the hafnium tantalum niobium carbide Hf2TaNbC4 (I4/mmm, no. 139) was studied in PBEsol+DMFT, where its max. long-lived d moment (PM state) equals 0.078 Bohr magnetons, its highest instantaneous on-site magnetic moment of the d electrons equals 1.650 Bohr magnetons and its quasiparticle mass enhancement 1/Z equals 1.024.
Within TM, the barium nickel arsenide BaNi2As2 (P-3m1, no. 164) is found to have a N(E) within ~0.2 eV of EF of 0.609 states/eV per atom.
Within HSE12s+SOC, nickel monotelluride (R-3m, no. 166) (+2% strain along [1-100], no Poisson relaxation) is found to have a calculated band-gap energy of 0.00 eV.
Within HSE06+D3(BJ), ordered Hf0.5Ti0.5S2 (P-3m1, no. 164) (+3.6% biaxial strain in (0001), no Poisson relaxation) is found to have a calculated band-gap energy of 1.18 eV.